DFT results

Within DFT (LDA), tetragonal MgCdF<sub>4</sub> (P4/mmm) (remark: doubtful: it includes the strain energy of another functional's geometry) is found to have an alloy formation enthalpy from the Fm-3m parent compounds CdF<sub>2</sub> and MgF<sub>2</sub> of 31.50 meV per atom.